DFT results

According to BEEF-vdW, La3PdGe3 (space group Imm2) (remark: doubtful: it includes the strain energy of another functional's geometry) has a formation enthalpy of -0.83 eV atom⁻¹.
According to vdW-DF, Ir2Pt (space group Cmcm) (remark: doubtful: it includes the strain energy of another functional's geometry) has a formation enthalpy of 0.12 eV atom⁻¹.
At the MS1 level, NaCuTiF6 (space group P312) shows a formation enthalpy of -2.74 eV atom⁻¹.
According to DFT-HSE06, CuNiZn2Ge (space group P2/m) has a formation enthalpy of -0.14 eV atom⁻¹.